Simulation summary

Within PBEsol, the Ti-Ag-Cu compound Ti2AgCu in P4mm, tetragonal is found to have a lowest q = 0 optical phonon frequency ν_opt (minus sign if imaginary) of 154.0 1/cm.
Within r²SCAN, CsRbAu2Te2Se4 in C2, monoclinic ([100] axis strained by +1%, remaining dimensions unchanged) is found to have a lowest q = 0 optical phonon frequency ν_opt (minus sign if imaginary) of 14.29 1/cm, an ε∞ (isotropic average) of 6.386 and a static refractive index n(0) averaged over directions of 2.527.